Task: estimate the MS0 result for CoNb6Rh (Pm-3).
Answer: heat of formation -0.2 eV atom⁻¹

Q: What does mBEEF give for a neutral vacancy on the O sublattice (site 3 of 3) in ferrous pyrophosphate (C2/m) (supercell size: 33 atoms, reference: pure elements) (remark: doubtful: it includes the strain energy of another functional's geometry)?
A: The ΔEf is 3.7 eV.

Q: What does PBEsol give for the (110) surface of MgAgBi (F-43m) (11.7 Å film)?
A: The average DOS within approximately ±0.2 eV of the Fermi level is 0.231 states/eV per atom.

Task: estimate the PBEsol result for HfZr5AlAs2 (Amm2).
Answer: average DOS within approximately ±0.4 eV of the Fermi level 0.540 states/eV per atom, Hill shear modulus 66.91 GPa, Young's modulus E in the Hill approximation 171.0 GPa, frequency of the highest optical mode at Γ in the computed cell 423.5 cm^-1, formation energy referenced to the P-62m phases of Zr6AlAs2 and Hf6AlAs2 13.99 meV atom⁻¹ and Poisson's ratio (Hill) 0.278

Q: What does BLYP+D3 give for a sheet of kermesite (Sb2OS2) (P-1) (2 layers)?
A: The ionisation energy is 4.8 eV.

Task: estimate the PET-MAD-S 1.6 (machine-learned potential) result for Cd4Mg3Se9Zn2 (Cm).
Answer: Hill shear modulus 18.78 GPa, Young's modulus E in the Hill approximation 50.15 GPa, frequency of the highest optical mode at Γ in the computed cell 302.6 cm^-1, formation energy referenced to the P3m1 phases of MgCd2Se3 and MgZn2Se3 -0.491 meV atom⁻¹, Poisson's ratio (Hill) 0.335 and aggregate compressional wave velocity VP 3.993 km/s

Q: What does r2SCAN+D3(BJ) give for P replacing Se (site 5 of 5) in Se5SnTe5Zr4 (P3m1) (substituted fraction x = 1/20)?
A: The average DOS within approximately ±0.4 eV of the Fermi level is 0.212 states/eV per atom.

Q: What does vdW-DF-cx give for CHfN3Ta4 (Cm)?
A: The average DOS within approximately ±0.4 eV of the Fermi level is 0.375 states/eV per atom.

Task: estimate the PBEsol result for a neutral vacancy on the Au sublattice (next to 6 Au and 8 Zn) in Au4NiZn3 (P4/mmm) (supercell size: 32 atoms).
Answer: average DOS within approximately ±0.4 eV of the Fermi level 0.451 states/eV per atom

Q: What does HSE06 give for a neutral Ti-on-Ni antisite in Hf2TiNi4Ge4 (Immm) (33-atom cell)?
A: The average DOS within approximately ±0.4 eV of the Fermi level is 0.356 states/eV per atom.

Task: estimate the r2SCAN+rVV10 result for the (10-10) surface plane of Cu4Ge2Ti3 (P-62m) (10.6 Å thick film).
Answer: work function φ 3.8 eV

Task: estimate the MACE-MPA-0 (machine-learned potential) result for the (11-20) surface plane of InN2Sc (P3m1) (8.9 Å thick film).
Answer: surface energy σ 1.3 J/m²

Task: estimate the BEEF-vdW result for a (001)-oriented film of Al2GeMn (slab thickness of about 8 Å, indexed in the ordered cell, Al atoms nearest the surface replaced with In).
Answer: average DOS within approximately ±0.2 eV of the Fermi level 0.640 states/eV per atom, spin polarization ratio near the Fermi energy -57.52 % and highest spin magnetic moment among all atomic sites 2.413 Bohr magnetons

Task: estimate the r2SCAN+rVV10 result for a sheet of GeSbTe3 (P21/m) (1 layer).
Answer: mean NN distance 2.863 Å, thickness d from the bottommost to the topmost atom 7.327 Å, a-axis length 4.071 Å and b-axis lattice constant 7.075 Å

Q: What does r²SCAN give for Zn replacing Au (14-fold site) in Au4Ca3Sc (P4/mmm) (substituted fraction x = 1/16) (remark: doubtful: the k-mesh, or the interpolation on it, may be too coarse)?
A: The a-axis length is 3.536 Å and the unit-cell edge length c is 14.31 Å.

Task: estimate the HSE06 result for a neutral vacancy on the Sr sublattice in As3GePd4Sr2 (P-4m2) (supercell size: 30 atoms, reference: pure elements) (remark: doubtful: it includes the strain energy of another functional's geometry).
Answer: ΔEf 3.9 eV

Task: estimate the PBEsol result for the (110) surface of Ca5PdAu4 (P4/mmm) (10.0 Å film).
Answer: average DOS within approximately ±0.2 eV of the Fermi level 0.597 states/eV per atom

Task: estimate the B3LYP result for neutral Mg on the Zn site (site 1 of 5) in Mg3S7SeZn5 (P3m1) (supercell size: 48 atoms).
Answer: calculated max. energy gap near EF 3.335 eV and calculated E_gap (HOMO-LUMO) 3.335 eV

Q: What does r²SCAN give for BiMgPd5 (P4/mmm)?
A: The a-axis length is 3.982 Å and the unit-cell edge length c is 7.717 Å.

Task: estimate the MACE-MPA-0 (machine-learned potential) result for Ag7CuRh6 (Amm2).
Answer: bulk modulus B 118 GPa

Task: estimate the r2SCAN+SOC result for Pb replacing Ga in AlGaLa (P6_3/mmc) (substituted fraction x = 1/8).
Answer: average DOS within approximately ±0.4 eV of the Fermi level 0.496 states/eV per atom

Task: estimate the HSE06 result for a (110)-oriented film of HgPt (thickness ≈ 8 Å, Ag substituted for the outermost Hg).
Answer: calculated band gap 0.0 eV

Q: What does r2SCAN+D3(BJ) give for a neutral vacancy on the S sublattice in Hf2SSe3 (P3m1) (supercell size: 24 atoms)?
A: The mean outward relaxation of the nearest neighbours around the defect is 0.077 Å and the maximum host-atom displacement is 0.078 Å.

Task: estimate the HSE06 result for Ba2CuO6W (I4/mmm) (remark: doubtful).
Answer: calculated max. energy gap near EF 2.981 eV

Q: What does GW (G₀W₀@r2SCAN) give for the (010) surface plane of Al2B2GaN5 (Imm2) (21.4 Å thick film)?
A: The calculated direct gap Eg,dir is 3.510 eV.

Q: What does r²SCAN give for LaPd3Ge (Imma)?
A: The atomic volume is 20 Å³ per atom.

Task: estimate the PBEsol result for Al5AuRu4 (P4/mmm).
Answer: heat of formation -0.6 eV atom⁻¹

Task: estimate the vdW-DF3-opt1 result for a neutral Cu vacancy (6-fold site) in Cu5Sn (F-43m) (24-atom cell).
Answer: average DOS within approximately ±0.4 eV of the Fermi level 0.397 states/eV per atom

Q: What does r²SCAN give for Re replacing Si in α-quartz silica (substituted fraction x = 1/9) (remark: doubtful: differences from other cells or methods may come from unequal k-meshes, smearings or other settings)?
A: The highest spin magnetic moment among all atomic sites is 0.505 Bohr magnetons.

Q: What does LDA give for In replacing Pd in CuPt-type AgPd (substituted fraction x = 1/16) (remark: doubtful: it includes the strain energy of another functional's geometry)?
A: The substitutional energy is -1.1 eV.

Q: What does PBEsol give for a neutral vacancy on the Cu sublattice (site 1 of 2) in AgCu4F8 (C2/m) (supercell size: 26 atoms, reference: pure elements) (remark: doubtful)?
A: The ΔEf is 0.6 eV.

Task: estimate the PBEsol result for Ag2AlCuTe4 (C2).
Answer: density 5.977 g/cm^3, mean NN distance 2.583 Å and average bond length from Cu to its 4 closest atoms 2.524 Å